At the DFT-LDA level, monoclinic Sb$_{4}$SeS$_{3}$I$_{4}$ [Pm] (remark: doubtful: it includes the strain energy of another functional's geometry) shows a SbSeI–SbSI mixing energy (Pnma endmembers as reference) of 2.175 meV/atom.